Calculated properties

ωB97M-V//r²SCAN+rVV10 run on aminated monoclinic HfO2(001), with 3.8 bridging NH2 and 3.8 bridging OH per nm², reaction [C6H5N]H* + HfCl4 → [C6H5N]HfCl3* + HCl at a full inhibitor layer of aniline (bound by aniline + NH2* → C6H6N* + NH3; 3.8 per nm²), less one molecule per cell,, 1.06 nm² cell (remark: not checked against measurements; from a constrained structure, not a true saddle; the slab has a lower form; the true top may be higher) finished: ΔETS (vs. separated reactants) = -0.78 eV, barrier height measured from the adsorbed state = 1.59 eV